We ran r2SCAN ΔSCF on r2SCAN+rVV10 geometries on a Ge atom (bonded to 3 H, and to 3 Cu of the surface; one of 2 alike) of intact adsorbed Ge2H6 on clean Cu(111) surface (surface coverage 1.14 nm⁻²) (remark: not checked against measurements; partly dissociated, with a bond stretched by over 18%; a 3p hole stands in for the 3d one; at best metastable, as a reacted form is lower) and found that its core-level Ge 3d5/2 binding-energy shift (relative to Ge bonded to 3 H and Ge in gaseous Ge2H6, after adding the adsorbate-free surface's work function) is -2.09 eV, its initial-state part of the Ge 3d5/2 shift (relative to Ge bonded to 3 H and Ge in gaseous Ge2H6, after adding the adsorbate-free surface's work function) is 0.87 eV and its final-state (screening) part of the Ge 3d5/2 shift (relative to Ge bonded to 3 H and Ge in gaseous Ge2H6, after adding the adsorbate-free surface's work function) is -2.96 eV.
We ran transition-state theory on HSE06-D3(BJ)//r2SCAN+rVV10 on HfCl4 adsorbed on a full inhibitor layer of butanethiol (bound by BuSH + OH* → C4H9S* + H2O; 3.0 per nm²) on hydroxylated (1̄11) surface of monoclinic ZrO₂, with 4.5 bridging OH groups per nm² (1.33 nm² supercell) (remark: not checked against measurements; with estimated vibrations) and found that its Arrhenius activation energy of molecular desorption (250 °C) is 2.87 eV, its log10 of the rate constant of molecular desorption in s⁻¹ (150 °C) is -16.9, its log10 of the rate constant of molecular desorption in s⁻¹ (250 °C) is -10.3 and its log10 of the rate constant of molecular desorption in s⁻¹ (350 °C) is -5.9.
We ran HSE06 hybrid DFT on a vacancy of O next to a vacancy of O in alpha-quartz SiO2 (P3221) (charge -1, spin 1/2, about C2 symmetry, nucleus: O with 2 Si at 1.61 Å, 3.67 Å from the atom with the most spin, mean of 2 alike) and found that its principal ¹⁷O hyperfine value (smallest in size) is -5.37 MHz, its principal ¹⁷O hyperfine value (middle in size) is -5.44 MHz, its principal ¹⁷O hyperfine value (largest in size) is -7.44 MHz and its core-polarization part of the isotropic ¹⁷O hyperfine coupling is 0.31 MHz.
When an O atom (neighbours Ga at 1.75 Å (which has 4 O), Zn at 1.90 Å (4 O), In at 2.16 Å (4 O); 3.3 Å from the defect) at an O vacancy holding one H (charge -1; as H on metal; the missing O was bonded to 2 In and 2 Zn; nearest metals In at 1.7 Å, Zn at 1.8 Å, In at 2.1 Å, Zn at 2.3 Å and Ga at 3.4 Å) in amorphous InGaZnO4 of low density (5.24 g/cm³) is calculated with LAK on r2SCAN geometries (remark: such values missed their lab check; a learned potential made the glass; it may ionize in a larger cell; metals trap two of the electrons, and in HSE06 such forms are almost never as stable as charge +1), the quadrupole coupling C_Q of ¹⁷O is 4.29 MHz and the field-gradient asymmetry η is 0.60.
We ran r2SCAN-D4//ωB97X-D3(BJ) on the gas-phase ion-pair formation e⁻ + AlH(OiPr) → AlH⁻ + OiPr⁺ (rearranged) + e⁻ (remark: not checked against measurements) and found that its thermochemical threshold energy at 0 K is 8.90 eV.
When a Si atom (bonded to 1 O at 1.65 Å and 3 N at 1.65 to 1.75 Å; 1.6 Å from the defect's centre; 0.3 Å into the amorphous SiO2 from the interface) at an O vacancy (charge 0; 1.4 Å into the amorphous SiO2 from the interface) in a stack of SiO2 on Si3N4 is calculated with PBEsol ΔSCF on HSE06 geometries (remark: atoms' shifts narrowly missed their lab check; one small model of the interface; atoms move off their sites; the frozen core made Si's shifts 12% too large in test molecules), the core-level Si 2p binding-energy shift (relative to the same atom without the defect) is -0.95 eV, the initial-state part of the Si 2p shift (relative to the same atom without the defect) is -0.82 eV and the final-state (screening) part of the Si 2p shift (relative to the same atom without the defect) is -0.13 eV.
We ran GGA-PBEsol on the F_O–V_O complex in alpha-quartz GeO₂ (P3₁21, #152) (ground-state configuration along the migration path) (remark: a rival form or path lies close; not checked against measurements) and found that its relaxation volume (charge +1, Fermi level at the valence band top) is -8.7 Å³ and its relaxation volume (charge +1, Fermi level at the conduction band bottom) is -3.7 Å³.
When the (221) surface plane of Ir (Fm3̄m, #225) (miscut from (111), without reconstruction) is calculated with GGA-PBEsol (remark: not checked against measurements), the work function is 5.29 eV. In the lab, Ir (fcc, Fm-3m) shows a work function of 5.27 eV.
We ran HSE06-D3//r2SCAN+rVV10 on atomic O adsorbed on bare wurtzite ZnO(10-10) (coverage of 0.75 nm⁻²) (remark: not checked against measurements; a bond of the surface opens) and found that its adsorption energy (negative if bound) is -1.64 eV and its adsorption energy (against half a free O2 molecule) is 1.07 eV.
We ran HSE06 hybrid DFT on an extra H atom at an interstitial site inside free-standing monolayer InSe and found that its most stable charge with Fermi level in mid gap is 1 e, its highest stable charge is 1 e and its lowest stable charge is -1 e.
When MoCl5 adsorbed on Mo(111) is calculated with r2SCAN+rVV10//rev-vdW-DF2 (remark: the same calculation in rev-vdW-DF2 missed its lab check on binding energies; some starts fell apart, so it may be short-lived), the harmonic free energy of adsorption at 10 Pa (200 °C) is -6.07 eV, the harmonic free energy of adsorption at 10 Pa (300 °C) is -5.78 eV and the harmonic free energy of adsorption at 10 Pa (400 °C) is -5.49 eV.
We ran PBE0-D3(BJ)//ωB97X-D3(BJ) on dissociative electron attachment to gas-phase C₂H₃ yielding CH₂C⁻ + H (parent molecule: vinyl radical) (remark: not checked against measurements) and found that its thermochemical threshold energy at 0 K is 2.88 eV.
When the reaction [C4H12NSi]* + Ru(tmm)(CO)3 → [C4H12NSi]Ru(tmm)(CO)2* + CO (Ru(tmm)(CO)3 = tricarbonyl(trimethylenemethane)ruthenium) at a full inhibitor layer of bis(dimethylamino)dimethylsilane (bound by SiMe2(NMe2)2 + H* → SiC4H12N* + C2H7N; 2.0 per nm²) on amorphous TiO2 with 4.1 OH per nm² (1.46 nm² cell) is calculated with rev-vdW-DF2//r2SCAN+rVV10 (remark: not checked against measurements; an unconfirmed saddle; one patch of a glass that a learned potential made), the transition-state energy (relative to the separated reactants) is 1.36 eV and the activation barrier (from the adsorbed state) is 1.85 eV.
We ran r2SCAN+rVV10 on a free-standing (110) film of 8 cation layers cut from polar orthorhombic (Pca21) HfO2 (polar axis c, with 3 NH3 taken up on each face per 36 Å² cell) (remark: not checked against measurements) and found that its surface stress along the cell's 5.04 Å edge (positive if tensile) is -2.17 N/m, its surface stress perpendicular to the cell's 5.04 Å edge (positive if tensile) is 0.50 N/m and its magnitude of the shear surface stress along the cell's 5.04 Å edge is 0.00 N/m.
When the reaction Ni(dmap)2(g) + 1/2 Si2Cl6(g) → NiSi(s) + CH3N(CH3)CH2C(CH3)O(g) + CH3NCH2(g) + 3/2 C2H2(g) + 3 HCl(g) + H2O(g) (dmap: 1-dimethylamino-2-propoxide) is calculated with ωB97M(2) with measured sublimation enthalpies and rev-vdW-DF2's formation energy of the solid (remark: the same calculation in ωB97M-V missed its lab check), the reaction enthalpy at 298 K is 6.67 eV.
When the reaction Cl* + H* → HCl(g) (recombinative desorption) at the two atoms of one dimer (Si-Cl and Si-H) on hydrogen-covered Si₀.₇₅Ge₀.₂₅ (001) surface with 2×1 periodicity, apart from the reaction site, with in-plane lattice constrained to silicon (ε = −1.0%) (2.36 nm² surface cell) is calculated with r2SCAN+rVV10 (remark: one random arrangement of the alloy), the zero-point correction to the reaction energy (to the separated products) is -0.08 eV.